Calculated properties

formula & space group & method & remark & formation energy [eV/atom] \\
\hline
Ta$_{2}$V$_{3}$ & Fmmm, No. 69 & LDA & doubtful: it includes the strain energy of another functional's geometry & 0.07 \\
SrMg5As4 & P-3m1 & TPSS & doubtful: it includes the strain energy of another functional's geometry & -0.85 \\